DFT results

Within r2SCAN, Mg3Pd2Zn2Ga4 [#164] is found to have a Vzz at the Pd nucleus of 4.62 ×10²¹ V/m², a η of the EFG at Pd of 0.00, a Pd quadrupolar coupling constant CQ (absolute value) of 73.8 MHz, a max. NQR freq. (Pd) of 22.1 MHz, a Vzz at the Zn nucleus of 2.33 ×10²¹ V/m² and a η of the EFG at Zn of 0.00.